CH2F2 adsorbed on bare W(110), coverage 0.88 per nm², intact by r2SCAN+rVV10 → min. d(F–W), adsorbate F to surface W 2.54 Å, largest change in C–F bond distance upon adsorption 0.030 Å, largest change in C–H bond distance upon adsorption -0.003 Å